Calculations on Zr5Se3S (space group Cm, #8) with MACE-MPA-0 (machine-learned potential) yield a transverse acoustic velocity v_T in polycrystalline form of 2.532 km/s and a θ_D from elastic constants of 300.5 K.
Calculations on ScIn2AlGaN5 (space group Cm, #8) with PET-MAD-S 1.6+D3(BJ) (machine-learned potential) yield a transverse acoustic velocity v_T in polycrystalline form of 3.558 km/s and a θ_D from elastic constants of 501.1 K.
With DFT-PBEsol, we obtain for Ga2AlNP2 (space group I-4m2, #119) a transverse acoustic velocity v_T in polycrystalline form of 3.763 km/s and a θ_D from elastic constants of 485.6 K.
Calculations on ZnCd5Be2S4Te4 (space group Cm) with PET-OMAD-S+D3(BJ) (machine-learned potential) yield a transverse acoustic velocity v_T in polycrystalline form of 1.901 km/s and a θ_D from elastic constants of 218.8 K.
Calculations on Ga4Si2SeS (space group I-4) with DFT-PBEsol yield a transverse acoustic velocity v_T in polycrystalline form of 2.892 km/s and a θ_D from elastic constants of 339.6 K.
With EAM (force field), we obtain for ZrTaCo2Ni2 (space group Imm2) a transverse acoustic velocity v_T in polycrystalline form of 2.518 km/s and a θ_D from elastic constants of 354.9 K.
Calculations on ScFeRuCP (space group Cmc2_1, #36) with PET-OMat-S (machine-learned potential) yield a transverse acoustic velocity v_T in polycrystalline form of 3.423 km/s and a θ_D from elastic constants of 488.1 K.
Calculations on SrPt4Sb4P2 (space group Cc, #9) with PET-OMat-S (machine-learned potential) yield a transverse acoustic velocity v_T in polycrystalline form of 2.042 km/s and a θ_D from elastic constants of 241.5 K.
Calculations on VW4Sn (space group Amm2, #38) with PET-MAD-S 1.6 (machine-learned potential) yield a transverse acoustic velocity v_T in polycrystalline form of 2.292 km/s and a θ_D from elastic constants of 303.6 K.
Calculations on Mg8Zn2S8TeSe (space group Cm, #8) with MACE-MPA-0 (machine-learned potential) yield a transverse acoustic velocity v_T in polycrystalline form of 2.600 km/s and a θ_D from elastic constants of 301.8 K.
With MACE-MPA-0 (machine-learned potential), we obtain for MnNi3Te3Se (space group R3m, #160) a transverse acoustic velocity v_T in polycrystalline form of 1.720 km/s and a θ_D from elastic constants of 204.1 K.
With SevenNet-l3i5 (machine-learned potential), we obtain for Ti2Pt12ZnGa (space group I4/mmm, #139) a transverse acoustic velocity v_T in polycrystalline form of 1.878 km/s and a θ_D from elastic constants of 253.6 K.
Calculations on Al3GaNPAs2 (space group Cm, #8) with PET-MAD-S 1.6 (machine-learned potential) yield a transverse acoustic velocity v_T in polycrystalline form of 3.781 km/s and a θ_D from elastic constants of 472.6 K.
With DFT-PBEsol, we obtain for TaW3 (space group Immm, #71) a transverse acoustic velocity v_T in polycrystalline form of 2.649 km/s and a θ_D from elastic constants of 349.2 K.
With PET-OMat-S (machine-learned potential), we obtain for Mo2WPt6Cu3 (space group Cmmm) a transverse acoustic velocity v_T in polycrystalline form of 2.381 km/s and a θ_D from elastic constants of 324.0 K.
Calculations on CdIrAlSn (space group Cmc2_1, #36) with PET-MAD-S 1.6 (machine-learned potential) yield a transverse acoustic velocity v_T in polycrystalline form of 1.986 km/s and a θ_D from elastic constants of 249.4 K.
Calculations on Ti4SiGeW2C8 (space group Cm, #8) with PET-MAD-S 1.6 (machine-learned potential) yield a transverse acoustic velocity v_T in polycrystalline form of 3.664 km/s and a θ_D from elastic constants of 523.3 K.
Calculations on Cd3Zn2Te4Se (space group Cm, #8) with DFT-PBEsol yield a transverse acoustic velocity v_T in polycrystalline form of 1.735 km/s, a θ_D from elastic constants of 186.0 K and a hole conductivity effective mass (directional harmonic mean) of 0.147 m_0.
With EAM (force field), we obtain for Ta3TiMo5 (space group Cm) a transverse acoustic velocity v_T in polycrystalline form of 2.760 km/s and a θ_D from elastic constants of 361.2 K.
Calculations on W3TeO12 (space group R-3, #148) with MACE-MPA-0 (machine-learned potential) yield a transverse acoustic velocity v_T in polycrystalline form of 3.436 km/s and a θ_D from elastic constants of 467.9 K.
With PET-MAD-S 1.6 (machine-learned potential), we obtain for Ca4Po3Te (space group Pm-3m, #221) a transverse acoustic velocity v_T in polycrystalline form of 2.158 km/s and a θ_D from elastic constants of 219.4 K.
With DFT-r2SCAN, we obtain for Ba4Sn11Ge (space group Imm2, #44) a transverse acoustic velocity v_T in polycrystalline form of 1.934 km/s and a θ_D from elastic constants of 203.0 K.
With PET-OMat-S (machine-learned potential), we obtain for Sc3MnNi6Cu6 (space group R3, #146) a transverse acoustic velocity v_T in polycrystalline form of 1.894 km/s and a θ_D from elastic constants of 269.3 K.
Calculations on Pd7PtSn (space group Fmm2, #42) with SevenNet-l3i5 (machine-learned potential) yield a transverse acoustic velocity v_T in polycrystalline form of 1.900 km/s and a θ_D from elastic constants of 253.2 K.
With PET-OMAD-S (machine-learned potential), we obtain for Cu12GaGe3 (space group Fmm2) a transverse acoustic velocity v_T in polycrystalline form of 2.206 km/s and a θ_D from elastic constants of 321.0 K.
With SevenNet-0 (machine-learned potential), we obtain for Cu2SnTe2S (space group Cc) a transverse acoustic velocity v_T in polycrystalline form of 1.309 km/s and a θ_D from elastic constants of 148.6 K.
Calculations on Y4N2STe2 (space group C2/m) with DFT-PBEsol yield a transverse acoustic velocity v_T in polycrystalline form of 2.507 km/s and a θ_D from elastic constants of 291.0 K.
Calculations on Ag2Cu4As2Se3S5 (space group Cm) with MACE-MPA-0 (machine-learned potential) yield a transverse acoustic velocity v_T in polycrystalline form of 1.818 km/s and a θ_D from elastic constants of 220.2 K.
With DFT-r2SCAN, we obtain for Ni7PtAl4 (space group Pm, #6) a transverse acoustic velocity v_T in polycrystalline form of 2.846 km/s and a θ_D from elastic constants of 419.3 K.
Calculations on Ba2Sc2Cu2Te3Se3 (space group Cm, #8) with MACE-MPA-0 (machine-learned potential) yield a transverse acoustic velocity v_T in polycrystalline form of 1.944 km/s and a θ_D from elastic constants of 213.0 K.
Calculations on Nb3Ir5 (space group Amm2) with DFT-PBEsol yield a transverse acoustic velocity v_T in polycrystalline form of 3.002 km/s and a θ_D from elastic constants of 403.0 K.
With MACE-MPA-0 (machine-learned potential), we obtain for Mo2WPt6Cu2Ni (space group Amm2, #38) a transverse acoustic velocity v_T in polycrystalline form of 2.368 km/s and a θ_D from elastic constants of 322.1 K.